{"formula": "AlMe2Cl adsorbed on bare amorphous InGaZnO4", "case": "molecularly adsorbed at 0.86 per nm²", "xc": "r²SCAN+rVV10", "remark": "one small patch, and a learned potential made the glass; at best metastable, as a reacted form is lower in r2SCAN+rVV10", "shortest bond from adsorbate Cl to surface Zn [Å]": 2.31, "shortest bond from adsorbate Al to surface O [Å]": 1.82, "largest change in Al-Cl bond length on adsorption [Å]": 0.274, "largest change in Al-C bond length on adsorption [Å]": 0.013}
{"formula": "SiH2Cl2 adsorbed on bare wurtzite ZnO(10-10)", "case": "coverage 0.75 per nm², intact", "xc": "r²SCAN+rVV10", "remark": "partly dissociated, with a bond stretched by over 18%; a bond of the surface opens", "shortest bond from adsorbate Cl to surface Zn [Å]": 2.19, "shortest bond from adsorbate Si to surface O [Å]": 1.62, "largest change in Si-Cl bond length on adsorption [Å]": 0.520, "largest change in Si-H bond length on adsorption [Å]": -0.009}